{"compound": "CdCuPI", "space_group": "Pmm2", "system": "P = 1 GPa", "method": "PBEsol", "calculated energy gap [eV]": 0.00}